Cs$_2$Se$_5$Si$_2$ (I-42m, tetragonal); HSEsol; net magnetic moment μ 0.0 μB per atom
Mn$_2$O$_6$S (P-42m, tetragonal); PBE; density ρ 2.96 g/cm³; energy above the convex hull of competing phases 45 meV/atom; cohesive energy per atom 4.74 eV per atom
Bi$_2$O$_6$W (Aea2, orthorhombic); r2SCAN; density ρ 9.23 g/cm³; energy above the convex hull of competing phases -44 meV/atom; cohesive energy per atom 5.13 eV per atom; vs experiment: Bi2O6W (Pca21): density = 9.5 g/cm³
HNaO$_4$SiZn (P2$_1$2$_1$2$_1$, orthorhombic); r²SCAN+rVV10; density ρ 3.18 g/cm³; energy above the convex hull of competing phases 47 meV/atom; cohesive energy per atom 4.81 eV per atom